formula & symmetry & case & method & result \\
\hline
HfIr & P4/mmm & - & DFT-PBEsol & V/N 16.9 Å3/atom \\
AsPTe2S4 & P1 & (1,1) superlattice & DFT-PBEsol & V/N 28.1 Å3/atom \\
ScCuSi & P63/mmc & - & SevenNet-0 (machine-learned potential) & arithmetic mean of the Voigt and Reuss shear moduli 40.62 GPa; polycrystalline Young's modulus (Hill) 107.2 GPa; elastic stiffness coefficient c11 202.5 GPa; elastic stiffness coefficient c12 93.70 GPa; elastic stiffness coefficient c13 81.02 GPa; elastic stiffness coefficient c33 87.40 GPa \\
InS & Fm-3m & - & LDA (VWN) & N(E) within ~0.4 eV of EF 0.445 states/eV per atom \\